Computed values

bare W(110) versus 4H-SiC(0001), with one OH on each top Si atom, initial uptake of tetrakis(dimethylamido)hafnium after the inhibitor aniline (100 Pa; a full layer wherever it stays), gas-phase precursor at a pressure of 10 Pa
functional: transition-state theory on rev-vdW-DF2//r²SCAN+rVV10 (no better than guessing on published processes)
remark: this method missed its lab check on sticking probabilities; first steps on ideal surfaces, not a film's selectivity; this approach missed its lab check on selectivity; uptake on W(110) is rough; uptake on hydroxylated SiC may be too high
log10 of the uptake rate on W(110) over that on hydroxylated SiC at 150 °C: -5.1
log10 of the uptake rate on W(110) over that on hydroxylated SiC at 250 °C: -4.1
log10 of the uptake rate on W(110) over that on hydroxylated SiC at 350 °C: -3.3